Simulation summary

We ran DFT (r2SCAN) on F at the Σ3 (111)[1-10] STGB of Mo (bcc) (interstitial, 1.45 solute atoms per nm²) and found that its minimum F–Mo separation is 2.22 Å, its QTAIM (Bader) atomic charge of the F solute is -0.82 e and its change in grain boundary normal expansion with respect to the clean boundary is 0.13 Å.